[r2SCAN with HSE06 band edges] TaSi2/AlGaSb2 (001) interface (remark: this method failed a lab check: a barrier's change between two contacts on one III–V crystal; this method failed a lab check: a barrier's change between two nitrides or other such compounds on Si or Ge): Schottky barrier height for electrons = 0.508 eV, Schottky barrier height for holes = 0.340 eV
[r2SCAN+rVV10] cubic Pt (100) grown on monoclinic HfO2 (10-1): shortest interatomic distance across the interface = 1.97 angstrom, interfacial dipole energy = 0.860 eV
[r2SCAN with HSE06 band edges] Zr5Ge3/Si (100) interface: Schottky barrier height for electrons = 0.370 eV, Schottky barrier height for holes = 0.749 eV
[r2SCAN+rVV10 with HSE06 band edges] cubic Y2O3 (110) with an orthorhombic FeAl6 (100) overlayer (remark: this method failed a lab check: a barrier's change between two metals on one substrate): Schottky barrier height for electrons = 1.38 eV, Schottky barrier height for holes = 4.30 eV
[r2SCAN+rVV10] Ni (111) on an antifluorite-type Na2O (110) substrate (remark: this method failed a lab check: a work of adhesion's change between two substrates): work of separation = 1.23 J/m^2, work of adhesion (capped at twice the metal surface energy) = 1.23 J/m^2, equilibrium contact angle = 120 deg
[r2SCAN] Gd/ZnS (110) interface: interfacial energy γ = -4.33 J/m^2
[r2SCAN] Zr4MnCu [P4/mcc]: highest magnetic moment on any atom = 3.07 μ_B, volume magnetization μ0M = 0.00 T, magnitude of the spin polarization at the Fermi level = 0.00 %, energy of the lowest non-ferromagnetic order relative to the ferromagnetic state = -116 meV per magnetic atom
[r2SCAN+rVV10] Im-3m Ta(110) on Pbcn MgTe2O5(010) (remark: this method failed a lab check: work of separation): work of separation = 4.55 J/m^2